Calculated properties

compound & method & volume [Å³/atom] \\
\hline
perovskite scandium chromite & r²SCAN+U & 10.0 \\